| Compound | Symmetry | Method | Result |
|---|---|---|---|
| Ag<sub>2</sub>TeF<sub>6</sub> | P4<sub>2</sub>/mnm | r2SCAN meta-GGA | nearest neighbours (Te–F) 2.08 Å; nearest neighbours (Ag–F) 2.40 Å |
| Ba8Bi5As | I-4 | r2SCAN+rVV10 | nearest neighbours (Ba–As) 3.38 Å; nearest neighbours (Ba–Bi) 3.51 Å |
| Na<sub>4</sub>NpSe<sub>5</sub> | I4/m | r2SCAN+rVV10 | nearest neighbours (Np–Se) 2.66 Å; nearest neighbours (Na–Se) 2.88 Å |
| ZnInGa6 | P4/mmm | r2SCAN meta-GGA | nearest neighbours (Ga–Ga) 2.85 Å; nearest neighbours (Zn–Ga) 2.85 Å; nearest neighbours (In–Ga) 3.00 Å |